Simulation summary

NiCl2* dissociation to NiCl* and Cl* on the Al/Ni-terminated NiAl(110) surface with 22.4 preadsorbed Ni atoms per nm², 0.94 nm² cell / harmonic transition-state theory on r2SCAN+rVV10//rev-vdW-DF2 (remark: the same calculation in rev-vdW-DF2 missed its lab check on clean surfaces' barriers; the saddle has no imaginary mode on a rigid slab; the surface itself rearranges; may include the slab's own magnetism; the program warned about an electronic state; the layer rearranges into a higher form than its reference, and a lower one may exist; the saddle is mainly another motion than the bond's breaking) / log10 γ at 300 °C, γ = reaction probability per gas-surface collision 0.0
baddeleyite-type hafnium dioxide, carbon–tantalum complex (C_O–Ta_Hf), charge 0, spin 1/2, on the O site with 4 Hf at a mean 2.20 Å, about C1 symmetry, nucleus: O with 3 Hf at 2.14 to 2.24 Å and 1 Ta at 2.22 Å, 2.53 Å from the atom with the most spin / HSE06 hybrid DFT (remark: this charge is never the stable one) / ¹⁷O Fermi contact term -27.4 MHz / electron–nuclear dipolar coupling constant T for ¹⁷O (A∥ = A_iso + 2T) -9.98 MHz / ¹⁷O quadrupolar coupling constant CQ -1.46 MHz / nuclear quadrupole coupling asymmetry η 0.58 / net spin within the atom's Voronoi cell 0.061 electrons / PAW-sphere s spin population of the atom 0.003 electrons
diamond cubic silicon [Fd-3m, cubic], bismuth–bismuth complex (Bi_Si–Bi_Si), net spin 1 μB at charge +1 and 0 μB at charge 0 / HSE06 hybrid DFT (remark: one charge is never the lowest (negative U); it has rearranged away from the named sites; the pair isn't bound at some charges; from an extrapolated curve; such values missed their lab check) / energy released on relaxing charge state 0 from the equilibrium geometry of charge state +1 to its own 0.36 eV
orthorhombic titanium disilicide [Fddd, orthorhombic], diffusion of interstitial antimony, axes a < b < c / r2SCAN meta-GGA / Bader charge of Sb in the lowest-energy configuration -0.55 e / Sb magnetic moment in the lowest-energy configuration 0 Bohr magnetons / relaxation volume Ω_rel of the lowest-energy state 26.9 Å3 / closest Sb-Ti contact in the lowest-energy structure 2.65 Å / closest Sb-Si contact in the lowest-energy structure 2.67 Å
reaction H2O + Si(OH)3(CF3) → CHF3 + Si(OH)4 in aqueous solution, undissociated molecules at 1 mol/L in pure water, no explicit solvent / DLPNO-CCSD(T)/CBS//B3LYP-D4 plus ωB97M-V/SMD solvation (remark: checked against only a few measurements) / ΔG of reaction (25 °C) -138.6 kJ mol⁻¹
layered hexagonal Zn0.67Mg0.33O with its layers held flat and S on 8.33% of the anion sites, stress-free, one quasi-random Zn32Mg16O44S4 cell / HSE06 on r2SCAN+rVV10 geometries (remark: not checked against measurements) / ΔE_VBM with respect to the wurtzite phase (aligned at anion sites) 0.22 eV / conduction band minimum relative to that of the wurtzite phase, anion-aligned 0.09 eV
HCOOH* → CHOH* + O* on Rh(211) already carrying 2.8 × 10¹⁴ CH2CHCH2/cm², 1.07 nm² cell / RPBE//rev-vdW-DF2 (remark: not checked against measurements; the layer rearranges into a higher form than its reference, and a lower one may exist) / reaction energy E_rxn, non-interacting separate adsorbates 0.63 eV
the reaction SiH3Cl* → SiH2Cl* + H* on Co/Si-terminated CoSi(100) precovered with 8.5 Cl per nm², 1.17 nm² cell / optB88-vdW//rev-vdW-DF2 (remark: the same calculation in rev-vdW-DF2 missed its lab check on clean surfaces' barriers; the surface itself rearranges; it binds differently on the clean surface) / coverage-induced shift of the transition-state energy from its clean-surface value, both relative to the gas phase 1.93 eV
amorphous multicomponent oxide with In, Ga and Zn cations in a mole ratio of 2:1:3, Zn atom (bonded to 4 O; 2.77 Å from the defect) at interstitial H (charge -1; as H on metal; nearest metals Zn at 1.7 Å, Zn at 1.9 Å, Zn at 2.5 Å, Zn at 2.8 Å and Zn at 3.1 Å) / LAK on r2SCAN geometries (remark: such values missed their lab check; a learned potential made the glass; usually not the lowest form at this charge; includes a lasting rearrangement of the glass) / electric quadrupole interaction constant C_Q(⁶⁷Zn) -21.7 MHz
fluorinated wurtzite ZnO(10-10), with 11.9 F per nm², surface O atom (bonded to H and 2 Zn; 1.9 Å below the adsorbate-free surface's top heavy atom) beside reacted hexafluoroacetylacetone (enol) (split into C5HF6O2 (on Zn) and H (on O)), coverage 0.75 per nm² / r2SCAN ΔSCF on r2SCAN+rVV10 geometries (remark: its lab check passed, but had no case like this; the surface is metastable, as it has a lower form; other products may be lower) / O 1s core-level binding energy (CLBE, from the surface's pre-adsorption vacuum level, aligned to one measured peak) 538.78 eV / EB(O 1s) − EB(substrate O 1s) 1.61 eV / initial-state O 1s chemical shift referenced to the substrate signal 0.62 eV / relaxation contribution to the O 1s chemical shift with respect to the substrate peak 0.99 eV
bare Ta(110), ordered monolayer of the phosphonic acid C7H9O3P (R-PO(OH)2 → RPO3H* + ½ H2, R = benzyl) / BEEF-vdW on rev-vdW-DF2 geometries (remark: this kind of calculation missed its lab check) / optimal packing density among 3.72, 4.35 and 5.21 (lowest energy per molecule) 3.72 molecules/nm²
an O vacancy with added S near the interface of HfO2/SiO2 on Si0.75Ge0.25(001) strained to Si, 0.1 Å into the amorphous SiO2 from interface 1, the upper (001) face of Si0.75Ge0.25 against SiO2 / TASK (remark: one site in one model; one charge is only metastable; the defect moves or rebonds away from this site; includes a wider rearrangement of the stack; the same calculation in HSE06 missed its lab check) / +2/+1 CTL relative to the Si0.75Ge0.25 VBM -0.42 eV / +2/0 CTL relative to the Si0.75Ge0.25 VBM -2.03 eV / +1/0 CTL relative to the Si0.75Ge0.25 VBM -3.63 eV
amorphous In-Ga oxide (In:Ga = 3:1), In atom (neighbours O at 2.06, 2.08, 2.10, 2.19 and 2.20 Å; nearest metal Ga at 3.24 Å; 2.18 Å from the defect) at an O vacancy (charge +2; the missing O was bonded to 4 In; nearest metals In at 2.2 Å, In at 2.4 Å, In at 2.7 Å, In at 2.7 Å and In at 3.3 Å) / HSE06 on r2SCAN geometries (remark: such values missed their lab check, which had only other elements; a learned potential made the glass; includes a lasting rearrangement of the glass) / ¹¹⁵In C_Q 234 MHz / asymmetry parameter of the nuclear quadrupole interaction 0.86
amorphous multicomponent oxide with In, Ga and Zn cations in a mole ratio of 3:1:1, O atom (bonded to 2 In, 1 Ga and 1 Zn; 3.55 Å from the defect) at an O vacancy (charge 0; the missing O was bonded to 3 In and 1 Zn; nearest metals In at 2.0 Å, In at 2.1 Å, Zn at 2.5 Å, In at 2.7 Å and Zn at 2.9 Å) / r2SCAN meta-GGA (remark: such values missed their lab check; a learned potential made the glass; it may ionize in a larger cell; the sign means little, as η is near 1) / C_Q(¹⁷O) -2.09 MHz / asymmetry parameter of the nuclear quadrupole interaction 0.92
ordered Hf0.5Zr0.5O2 [Pc, monoclinic], carbon–yttrium complex (C_O–Y_Zr), polar orthorhombic phase, Hf and Zr in alternate (001) planes, charge +2, spin 1/2, on the O site with 2 Hf and 2 Zr at a mean 2.19 Å, about C1 symmetry, nucleus: Zr with 6 O at 2.06 to 2.19 Å and 1 C at 2.34 Å, 2.34 Å from the atom with the most spin / r2SCAN on HSE06 geometries (remark: the isotropic part lacks core polarization; in a test radical the isotropic part was over 25% off the all-electron value) / axial hyperfine parameter b of ⁹¹Zr (defined by A∥ = a + 2b) -4.85 MHz
wurtzite BeO [P63mc], Ni migration by the interstitial mechanism, path: the lowest for long-range travel within one plane, charge 0 / r2SCAN meta-GGA (remark: a rival form or path lies close; not checked against measurements) / lowest principal value of the migration dipole tensor, P_saddle − ⟨P_ground⟩ with the ground state averaged over its orientations (positive when it dilates the lattice) -7.0 eV / ΔP2 (ΔP1 ≤ ΔP2 ≤ ΔP3), principal values of the saddle-point elastic dipole minus the orientation-averaged ground-state dipole, positive = expansive -0.8 eV / highest principal value of the activation elastic dipole tensor (saddle point minus orientation-averaged ground state, positive for expansion) 8.3 eV
amorphous In-Ga oxide (In:Ga = 1:2), Ga atom (bonded to 4 O at 1.82 to 1.87 Å), defect-free, quenched sample 8 / r2SCAN meta-GGA (remark: such values missed their lab check; a learned potential made the glass; the sign means little, as η is near 1) / ⁷¹Ga quadrupolar coupling constant C_Q -9.2 MHz / asymmetry parameter of the nuclear quadrupole interaction 0.99
a bilayer of GaSe-type GaInSe2 (Se-In-Ga-Se from the bottom) on SnSe2 in AbC AccA stacking, sites lettered from the bottom, anions in capitals, strained to a common lattice / optB86b-vdW (remark: not checked against measurements; sensitive to the choice of valence shells) / perpendicular distance between facing atomic planes of neighbouring layers 3.038 Å
gas-phase ligand exchange between SiH2ClCH2CH3 and Zn(C2H5)2 to form SiH2(CH2CH3)2 and Zn(C2H5)Cl / transition-state theory with Eckart tunneling on PW6B95-D3(BJ)//ωB97X-D3(BJ) (remark: not checked against measurements) / log10(k∞/cm³ molecule⁻¹ s⁻¹) at 100 °C -28.1 / log10(k∞/cm³ molecule⁻¹ s⁻¹) at 200 °C -25.5 / log10(k∞/cm³ molecule⁻¹ s⁻¹) at 300 °C -23.8 / log10(k∞/cm³ molecule⁻¹ s⁻¹) at 400 °C -22.6
Al vacancy near the interface of Al0.5Ga0.5N strained in-plane to the GaN(0001) lattice, 1.6 Å into the Al0.5Ga0.5N from interface 1, the Ga face, (0001), of GaN against Al0.5Ga0.5N, at a site bonded to 4 N / HSE06 hybrid DFT (remark: one site in one model; the defect moves or rebonds away from this site; this method missed its lab check) / Hubbard U of the defect level, U_eff, with q = +3 as the middle charge state 1.05 eV
amorphous multicomponent oxide with In, Ga and Zn cations in a mole ratio of 4:1:1, O atom (bonded to 3 In; 3.69 Å from the defect) at an O vacancy with one H 4.1 Å away (charge -1; as H on metal; the missing O was bonded to 3 In and 1 Ga; the metals nearest to the vacant site are In at 1.6 Å, In at 1.7 Å, In at 2.5 Å, In at 3.3 Å and In at 3.4 Å) / HSE06 on r2SCAN geometries (remark: such values missed their lab check; a learned potential made the glass; it may ionize in a larger cell; metals trap two of the electrons, and in HSE06 such forms are almost never as stable as charge +1) / C_Q(¹⁷O) 6.12 MHz
α-cristobalite SiO2(101) with a single-silanol density of 4.9 nm⁻², band of the Si-O stretch of O bonded to Hf and Si (mixed with the Hf-O stretch of O bonded to Hf and Si; one mode per cell) at the reacting site before the step Hf-O-H* + Ti(OMe)4 → Hf-O-Ti(OMe)3* + MeOH (earlier: HfCl4 binds at O-H and loses Cl as HCl, then H2O replaces the grafted group's Cl with OH, releasing HCl (three times)), 1.6 nm² cell / rev-vdW-DF2 / mean length of the bonds involved in the stretch 1.621 Å
unimolecular decomposition of ReO2Cl3(g) to ReO2Cl2(g) and Cl(g) / CCSD(T)//ωB97X-D3(BJ) (remark: not checked against measurements; some of this molecule's thresholds have a large triples correction) / 0 K bond dissociation energy 1.98 eV
interstitial-type O defect near the boundary of non-crystalline Hf0.5Zr0.5O2 on non-crystalline SiO2, 4.0 Å into the amorphous Hf0.5Zr0.5O2 from interface 1, bonded to 3 Hf + 1 O at charge +2, bonded to 1 Hf + 1 Si at charge -2 / HSE06 hybrid DFT (remark: one site in one model; a metastable level; the glass itself may hold the carrier; includes a wider rearrangement of the stack; not converged with the cell's size; its depth differs with its charge; this method missed its lab check) / thermodynamic transition level ε(-1/-2) relative to the valence band maximum of amorphous Hf0.5Zr0.5O2 0.95 eV / separation between the amorphous Hf0.5Zr0.5O2 conduction-band edge and the -1/-2 trap level, EC − Et 4.36 eV / thermodynamic transition level ε(-1/-2) relative to the valence band maximum of amorphous SiO2 1.71 eV / separation between the amorphous SiO2 conduction-band edge and the -1/-2 trap level, EC − Et 5.76 eV